DFT results

| formula | space group | theory | calculated energy band gap [eV] |
|---|---|---|---|
| CdRh2 | Fd-3m | DFT (LDA) | 0.0 |